DFT results

* Mn2Rh3Ge, (010) film, about 13 Å thick (on the ordered crystal's own axes), with Re for the outermost Mn: GGA-PBEsol (remark: doubtful) electron work function 4.93 eV
* Sc$_{2}$IrCo [P4/mmm, no. 123]: r²SCAN unit-cell parameter a 4.522 Å, unit-cell parameter c 3.162 Å
* Al4TeS3Se2 [Cm]: GGA-PBEsol average volume per atom 26.2 Å³/atom
* VAlF5 [Immm], (001) surface, 7.6 Å film: r²SCAN VBM depth below vacuum 6.78 eV